Simulation summary

crystal  case  method  remark  initial-state O 1s binding-energy shift (relative to its element's mean in the defect-free film) [eV]  initial-state O 1s binding-energy shift (relative to the same atom without the defect) [eV]
a-InGaZnO (In:Ga:Zn = 2:1:3)  O atom (bonded to 2 In and 2 Zn; 3.68 Å from the defect) at interstitial H (charge +1; as a hydroxyl; nearest metals In at 2.6 Å, Ga at 2.6 Å, In at 2.7 Å, In at 3.1 Å and In at 3.2 Å)  r²SCAN  not checked against measurements; a learned potential made the glass; includes a lasting rearrangement of the glass; without the cell's charged background, about 0.2 eV higher per unit of positive charge; with the core hole its sign may differ  -0.35  -0.05
a-Ga2O3  O atom (bonded to 3 Ga; 3.55 Å from the defect) at interstitial H (charge -1; as a hydroxyl; nearest metals Ga at 2.4 Å, Ga at 2.4 Å, Ga at 2.6 Å, Ga at 2.6 Å and Ga at 2.6 Å)  r²SCAN  not checked against measurements; a learned potential made the glass; metals trap two of the electrons; includes a lasting rearrangement of the glass; without the cell's charged background, about 0.2 eV higher per unit of positive charge; with the core hole its sign may differ  -0.45  0.35
a-InGaZnO (In:Ga:Zn = 1:1:2)  O atom (bonded to 1 In, 1 Ga and 2 Zn; 2.64 Å from the defect) at an O vacancy holding one H (charge -1; as H on metal; the missing O was bonded to 2 In and 2 Zn; nearest metals Zn at 1.7 Å, Zn at 2.0 Å, In at 2.1 Å, In at 2.1 Å and In at 3.1 Å)  r²SCAN  not checked against measurements; a learned potential made the glass; it may ionize in a larger cell; metals trap two of the electrons, and in HSE06 such forms are almost never as stable as charge +1; without the cell's charged background, about 0.2 eV higher per unit of positive charge; with the core hole its sign may differ  0.50  0.14
a-InGaZnO (In:Ga:Zn = 3:1:1)  O atom (bonded to 3 In and 1 Ga; 3.56 Å from the defect) at an O vacancy (charge 0; the missing O was bonded to 4 In; nearest metals In at 1.8 Å, In at 2.1 Å, In at 2.4 Å, In at 2.6 Å and In at 3.8 Å)  r²SCAN  not checked against measurements; a learned potential made the glass; with the core hole its sign may differ  0.26  0.01
amorphous indium zinc oxide with an atomic In:Zn ratio of 1:3  O atom (bonded to 4 Zn; to 3 Zn without the defect; 2.83 Å from the defect) at two interstitial H from a split H2 (charge 0; as one H on metal and a hydroxyl; the metals nearest to either H are Zn at 1.6 Å, Zn at 2.3 Å, Zn at 2.4 Å, Zn at 2.4 Å and Zn at 2.6 Å)  r²SCAN  not checked against measurements; a learned potential made the glass; with the core hole its sign may differ  -0.30  -0.05
a-InGaZnO (In:Ga:Zn = 2:3:1)  O atom (bonded to 2 In, 1 Ga and 1 Zn; 3.28 Å from the defect) at an O vacancy holding two H (charge +2; as one H on metal and a hydroxyl; the missing O was bonded to 1 In, 2 Ga and 1 Zn; nearest metals Ga at 1.8 Å, Ga at 2.3 Å, In at 2.4 Å, Zn at 2.8 Å and Ga at 3.4 Å)  r²SCAN  not checked against measurements; a learned potential made the glass; without the cell's charged background, about 0.2 eV higher per unit of positive charge; with the core hole its sign may differ  -0.30  0.25
a-InGaZnO (In:Ga:Zn = 1:1:4)  O atom (bonded to 1 In and 3 Zn; 2.73 Å from the defect) at interstitial H (charge -1; as H on metal; nearest metals Zn at 1.6 Å, Zn at 1.8 Å, Zn at 2.7 Å, Zn at 3.0 Å and Ga at 3.1 Å)  r²SCAN  not checked against measurements; a learned potential made the glass; usually not the lowest form at this charge; without the cell's charged background, about 0.2 eV higher per unit of positive charge; with the core hole its sign may differ  0.07  -0.21
a-InGaZnO (In:Ga:Zn = 3:2:1)  O atom (bonded to 2 In and 1 Ga; 3.16 Å from the defect) at an O vacancy (charge 0; the missing O was bonded to 1 In and 2 Ga; nearest metals In at 1.7 Å, Ga at 1.8 Å, Ga at 2.6 Å, Ga at 3.1 Å and In at 3.8 Å)  r²SCAN  not checked against measurements; a learned potential made the glass; with the core hole its sign may differ  -0.25  0.02
a-InGaZnO (In:Ga:Zn = 5:1:6)  O atom (bonded to 2 In and 2 Zn; to 2 In and 3 Zn without the defect; 2.81 Å from the defect) at an O vacancy holding two H (charge 0; as two H on metals; the missing O was bonded to 1 In and 2 Zn; nearest metals Zn at 1.9 Å, In at 2.1 Å, Zn at 2.1 Å, Zn at 2.8 Å and Zn at 3.0 Å)  r²SCAN  not checked against measurements; a learned potential made the glass; includes a lasting rearrangement of the glass; with the core hole its sign may differ  0.21  0.14
amorphous Ga-Zn oxide (Ga:Zn = 2:1)  O atom (bonded to 2 Ga and 1 Zn; 2.95 Å from the defect) at an O vacancy holding one H (charge +1; as H on metal; the missing O was bonded to 2 Ga and 2 Zn; nearest metals Zn at 1.9 Å, Ga at 1.9 Å, Zn at 2.4 Å, Ga at 2.4 Å and Zn at 3.4 Å)  r²SCAN  not checked against measurements; a learned potential made the glass; without the cell's charged background, about 0.2 eV higher per unit of positive charge; with the core hole its sign may differ  0.54  0.28
amorphous In-Ga-Zn oxide (In:Ga:Zn = 4:1:1)  O atom (bonded to 2 Ga and 1 Zn; to 2 Ga and 2 Zn without the defect; 3.73 Å from the defect) at interstitial H (charge -1; as H on metal; nearest metals In at 1.8 Å, In at 2.1 Å, Zn at 3.0 Å, In at 3.1 Å and In at 3.4 Å)  r²SCAN  not checked against measurements; a learned potential made the glass; usually not the lowest form at this charge; without the cell's charged background, about 0.2 eV higher per unit of positive charge; with the core hole its sign may differ  -0.09  0.04
a-InGaZnO (In:Ga:Zn = 3:1:2)  O atom (bonded to 2 In and 2 Zn; 3.50 Å from the defect) at an O vacancy (charge +2; the missing O was bonded to 3 In; nearest metals In at 2.5 Å, In at 2.6 Å, In at 3.0 Å, Zn at 3.2 Å and Zn at 3.4 Å)  r²SCAN  not checked against measurements; a learned potential made the glass; without the cell's charged background, about 0.2 eV higher per unit of positive charge; with the core hole its sign may differ  -0.12  -0.02